Computed values

alpha-tellurium dioxide (#92), molybdenum in an interstitial position by r2SCAN (remark: this charge state isn't settled) → distance between Mo and its nearest neighbor O in the -1 charge state 1.90 Å, distance between Mo and its nearest neighbor O in the -3 charge state 2.08 Å
m-zirconia, molybdenum in an interstitial position by r2SCAN (remark: this charge state isn't settled) → distance between Mo and its nearest neighbor O in the +4 charge state 1.85 Å, distance between Mo and its nearest neighbor O in the +2 charge state 2.06 Å
MgAl2O4 spinel (Fd-3m), Mo on Al's site by HSE06 → distance between Mo and its nearest neighbor O in the 0 charge state 2.08 Å, Δr(Mo) from the lattice site, q = 0 0.00 Å, distance between Mo and its nearest neighbor O in the -1 charge state 2.12 Å, Δr(Mo) from the lattice site, q = -1 0.00 Å
rhombohedral yttrium oxyfluoride, molybdenum in an interstitial position by HSE06 (remark: this charge state isn't settled) → distance between Mo and its nearest neighbor O in the +6 charge state 1.91 Å, distance between Mo and its nearest neighbor O in the +5 charge state 1.88 Å, distance between Mo and its nearest neighbor O in the +4 charge state 2.05 Å, distance between Mo and its nearest neighbor O in the +3 charge state 2.18 Å, distance between Mo and its nearest neighbor O in the +2 charge state 2.23 Å, distance between Mo and its nearest neighbor O in the +1 charge state 2.24 Å
B4 zinc oxide, molybdenum in an interstitial position by DD-RSH-CAM (remark: this charge state isn't settled) → distance between Mo and its nearest neighbor O in the +3 charge state 2.05 Å
Pb2ZrTiO6 (PZT 50/50) (#160), substitutional molybdenum on the titanium site by HSE06 (remark: this charge state isn't settled) → distance between Mo and its nearest neighbor O in the -4 charge state 2.08 Å, Δr(Mo) from the lattice site, q = -4 0.20 Å
ferroelectric lithium tantalate, substitutional molybdenum on the lithium site by DD-RSH-CAM → distance between Mo and its nearest neighbor O in the +5 charge state 1.79 Å, Δr(Mo) from the lattice site, q = +5 0.14 Å, distance between Mo and its nearest neighbor O in the +4 charge state 1.79 Å, Δr(Mo) from the lattice site, q = +4 0.18 Å, distance between Mo and its nearest neighbor O in the +3 charge state 1.94 Å, Δr(Mo) from the lattice site, q = +3 0.18 Å
corundum (alumina), molybdenum in an interstitial position by HSE06 (remark: the guest may have taken a host atom's site) → distance between Mo and its nearest neighbor O in the +5 charge state 1.81 Å, distance between Mo and its nearest neighbor O in the +4 charge state 1.88 Å, distance between Mo and its nearest neighbor O in the +3 charge state 2.00 Å
cubic yttrium oxide (#206), substitutional molybdenum on the yttrium site, Wyckoff 8a site, 6-fold coordinated by O, mean neighbour distance 2.28 Å by r2SCAN → distance between Mo and its nearest neighbor O in the +1 charge state 2.08 Å, Δr(Mo) from the lattice site, q = +1 0.00 Å, distance between Mo and its nearest neighbor O in the -1 charge state 2.21 Å, Δr(Mo) from the lattice site, q = -1 0.18 Å